DFT results

DFT-r2SCAN predicts that MgTi4SnC2 [P-6m2] has a calculated band gap with spin-orbit coupling of 0.00 eV.

DFT-r2SCAN gives orthorhombic HfNb3B4 [Pmm2] a calculated band gap with spin-orbit coupling of 0.00 eV.

DFT-r2SCAN gives hexagonal Zr4BiSbP2 [P-6m2] a calculated band gap with spin-orbit coupling of 0.00 eV.

DFT-r2SCAN gives monoclinic Sr3NiAu [C2/m] a calculated band gap with spin-orbit coupling of 0.00 eV.

DFT-r2SCAN predicts that rhombohedral Mn2NiPtSb2 [R3m] has a calculated band gap with spin-orbit coupling of 0.00 eV.

DFT-r2SCAN predicts that Ta3Nb2B6 [Cmmm] has a calculated band gap with spin-orbit coupling of 0.00 eV.

DFT-HSE06 gives monoclinic Sr5CaBi4 [C2/m] a calculated band gap with spin-orbit coupling of 0.10 eV.

DFT-r2SCAN gives monoclinic Mg8PtGa2 [C2/m] a calculated band gap with spin-orbit coupling of 0.00 eV.

DFT-HSE06 gives rhombohedral Ca2SnS [R-3m] a calculated band gap with spin-orbit coupling of 0.00 eV.

DFT-HSE06 gives monoclinic Ag5InTe6 [C2/m] a calculated band gap with spin-orbit coupling of 0.00 eV.

DFT-r2SCAN gives LiYb2Pt2 [Immm] a calculated band gap with spin-orbit coupling of 0.00 eV.

r²SCAN+rVV10 gives monoclinic Ga2SnBi [P21/m] a calculated band gap with spin-orbit coupling of 0.00 eV.

DFT-r2SCAN predicts that orthorhombic Y4AuTe [Pnma] has a calculated band gap with spin-orbit coupling of 0.00 eV.

r²SCAN+rVV10 gives La2SnSe [Cmcm] a calculated band gap with spin-orbit coupling of 0.00 eV.

DFT-HSE06 predicts that CaAg4Sb2 [R-3m] has a calculated band gap with spin-orbit coupling of 0.00 eV.

DFT-r2SCAN gives tetragonal Au4Zn3Al [I4/mmm] a calculated band gap with spin-orbit coupling of 0.00 eV.

DFT-r2SCAN predicts that tetragonal Mg2IrPt [P4/mmm] has a calculated band gap with spin-orbit coupling of 0.00 eV.

DFT-HSE06 gives hexagonal RbHg3F9 [P6/mmm] a calculated band gap with spin-orbit coupling of 0.00 eV.

DFT-r2SCAN gives tetragonal Pd5TlTe [P4/mmm] a calculated band gap with spin-orbit coupling of 0.00 eV.

DFT-r2SCAN gives orthorhombic IrInSn2 [Cmcm] a calculated band gap with spin-orbit coupling of 0.00 eV.

DFT-r2SCAN predicts that rhombohedral Ni2CuAuZn4 [R-3m] has a calculated band gap with spin-orbit coupling of 0.00 eV.

DFT-r2SCAN predicts that TiTaV2Ge2 [P4mm] has a calculated band gap with spin-orbit coupling of 0.00 eV.

DFT-r2SCAN predicts that Sr2PtCu3Sb4 [P-4m2] has a calculated band gap with spin-orbit coupling of 0.00 eV.

DFT-r2SCAN predicts that orthorhombic Sr2CaIr [Pnma] has a calculated band gap with spin-orbit coupling of 0.00 eV.